compound; space group; case; method; remark; result
BaPd₂P₂; P4/mmm; constrained to the CaPd₂P₂ lattice; GGA-PBEsol; -; resistivity times mean free path, ρλ (along c) 18.63 10⁻¹⁶ Ω m²
Ca₂Ir₃Si; R3̄m; -; r²SCAN; -; resistivity times mean free path, ρλ (along c) 12.81 10⁻¹⁶ Ω m²
YHfGe; P4/nmm; -; r²SCAN; -; resistivity times mean free path, ρλ (along c) 64.08 10⁻¹⁶ Ω m²
Zr2TiAu; P4/mmm; on the lattice of Zr2TiCu; r²SCAN; -; resistivity times mean free path, ρλ (along c) 24.69 10⁻¹⁶ Ω m²
Ca₂Rh₃Al; R3̄m; -; r²SCAN; -; resistivity times mean free path, ρλ (along c) 16.27 10⁻¹⁶ Ω m²
Mg2ScAu; P4mm; -; r²SCAN; -; resistivity times mean free path, ρλ (along c) 13.63 10⁻¹⁶ Ω m²
NbO; Pm3̄m; under uniaxial strain of +1% in the [111] direction; r²SCAN; -; "resistivity times mean free path, ρλ (along c) 11.23 10⁻¹⁶ Ω m²; energy relative to the unstrained cell 1.199 meV/atom; uniaxial stress, positive in tension 3.086 GPa"
Mg₅Li; P6̄2m; constrained to the Mg₅Zn lattice; r²SCAN; -; resistivity times mean free path, ρλ (along c) 12.52 10⁻¹⁶ Ω m²
LaCuSi; I-4m2; -; r²SCAN; doubtful; resistivity times mean free path, ρλ (along c) 27.27 10⁻¹⁶ Ω m²
AlB2-type TaB₂; -; -; GGA-PBEsol; -; resistivity times mean free path, ρλ (along c) 5.563 10⁻¹⁶ Ω m²
Y₂ScRh₃; P4/mmm; -; r²SCAN; -; resistivity times mean free path, ρλ (along c) 12.62 10⁻¹⁶ Ω m²
PdNiGe; P4/nmm; -; r²SCAN; -; resistivity times mean free path, ρλ (along c) 30.84 10⁻¹⁶ Ω m²
SrTa₂Pt₂; I4/mmm; -; r²SCAN; -; resistivity times mean free path, ρλ (along c) 14.93 10⁻¹⁶ Ω m²
Hf4ZnP; I422; -; r²SCAN; -; resistivity times mean free path, ρλ (along c) 12.43 10⁻¹⁶ Ω m²
La3Ga; I4/mmm; -; GGA-PBEsol; -; resistivity times mean free path, ρλ (along c) 11.98 10⁻¹⁶ Ω m²
Sc2HfAlN; P4/mmm; -; r²SCAN; -; resistivity times mean free path, ρλ (along c) 13.42 10⁻¹⁶ Ω m²
SrTaPt; P4/nmm; -; r²SCAN; doubtful: two programs disagree under PBEsol; resistivity times mean free path, ρλ (along c) 65.54 10⁻¹⁶ Ω m²
SrAg₄; I4/mmm; -; GGA-PBEsol; -; resistivity times mean free path, ρλ (along c) 15.15 10⁻¹⁶ Ω m²
BaAu₂Cu₃; P6/mmm; -; r²SCAN; -; resistivity times mean free path, ρλ (along c) 8.062 10⁻¹⁶ Ω m²
LaScTe; P4/nmm; -; GGA-PBEsol; -; "resistivity times mean free path, ρλ (along c) 30.60 10⁻¹⁶ Ω m²; Poisson's ratio (Hill average) 0.298; longitudinal speed of sound in a polycrystal 4.175 km/s; transverse speed of sound in a polycrystal 2.240 km/s; elastic Debye temperature 248.5 K"
Zr₃PdZn₂; P4mm; -; r²SCAN; -; resistivity times mean free path, ρλ (along c) 38.06 10⁻¹⁶ Ω m²
AgLaCu; P4/nmm; -; r²SCAN; doubtful; resistivity times mean free path, ρλ (along c) 22.15 10⁻¹⁶ Ω m²
SrCdIn2Sn; I4mm; -; GGA-PBEsol; -; resistivity times mean free path, ρλ (along c) 49.61 10⁻¹⁶ Ω m²
ZrMoN; P4/nmm; -; r²SCAN; -; resistivity times mean free path, ρλ (along c) 12.95 10⁻¹⁶ Ω m²
Sc₃S₂; R3̄m; under uniaxial strain of +2.4% in the [0001] direction; r²SCAN; -; "resistivity times mean free path, ρλ (along c) 18.38 10⁻¹⁶ Ω m²; energy relative to the unstrained cell 4.354 meV/atom; uniaxial stress, positive in tension 2.956 GPa"
Pt₃In₂Cu; P3̄m1; -; r²SCAN; -; resistivity times mean free path, ρλ (along c) 13.03 10⁻¹⁶ Ω m²
NbCu₂Zn₃; P4/mmm; -; r²SCAN; -; resistivity times mean free path, ρλ (along c) 12.87 10⁻¹⁶ Ω m²
ScVB₄; P6/mmm; -; r²SCAN; -; resistivity times mean free path, ρλ (along c) 32.94 10⁻¹⁶ Ω m²
ZrNiSi; P6₃mc; constrained to the TiNiSi lattice; GGA-PBEsol; -; resistivity times mean free path, ρλ (along c) 37.05 10⁻¹⁶ Ω m²
CaAg₃Si₂; P6/mmm; constrained to the CaAg₃Ga₂ lattice; GGA-PBEsol; -; resistivity times mean free path, ρλ (along c) 13.85 10⁻¹⁶ Ω m²
ZrAl₂Si₂; P3̄m1; -; r²SCAN; -; resistivity times mean free path, ρλ (along c) 118.3 10⁻¹⁶ Ω m²
V₂Pt₃Zn; P4/mmm; -; r²SCAN; -; resistivity times mean free path, ρλ (along c) 12.97 10⁻¹⁶ Ω m²